- In₂Te (C2/m): LDA (remark: doubtful) lowest optical-branch frequency at the BZ center (negative for an imaginary mode) 23.38 cm-1
- Sc₄AgAl₃ (I4/mmm): PET-OMat-S (machine-learned potential) (remark: doubtful: it relaxed to a cell whose proportions differ from the given one's by over 8%) lowest optical-branch frequency at the BZ center (negative for an imaginary mode) 71.01 cm-1
- HfCuSi₂ (P4/nmm), (001) in-plane biaxial strain of -1.2%: PET-OMat-S (machine-learned potential) lowest optical-branch frequency at the BZ center (negative for an imaginary mode) 101.5 cm-1
- NbIrCuPt (Pmmm): PBEsol lowest optical-branch frequency at the BZ center (negative for an imaginary mode) 83.27 cm-1
- BaMgAuAg (R3m): MACE-MPA-0 (machine-learned potential) lowest optical-branch frequency at the BZ center (negative for an imaginary mode) 58.10 cm-1
- SrIrGe₂ (R3̄m): HSE06 lowest optical-branch frequency at the BZ center (negative for an imaginary mode) -53.06 cm-1
- MgCaZn₃O₅ (Imm2): SevenNet-l3i5 (machine-learned potential) lowest optical-branch frequency at the BZ center (negative for an imaginary mode) 68.42 cm-1
- La₂Pt₄ZnAg₃ (C222): r²SCAN lowest optical-branch frequency at the BZ center (negative for an imaginary mode) 41.03 cm-1
- HgScAu2Si2 (P-6m2), +1.5% biaxial strain in the (0001) plane: r²SCAN lowest optical-branch frequency at the BZ center (negative for an imaginary mode) 52.68 cm-1
- H5NCl2 (Imm2), at 2 GPa: rVV10 lowest optical-branch frequency at the BZ center (negative for an imaginary mode) 108.9 cm-1
- Ti₂NiAu (P4mm), +2.4% equibiaxial strain in (100), other strain components zero: r²SCAN lowest optical-branch frequency at the BZ center (negative for an imaginary mode) 109.1 cm-1
- IrRhCdAl (F4̄3m): HSE06 lowest optical-branch frequency at the BZ center (negative for an imaginary mode) 163.9 cm-1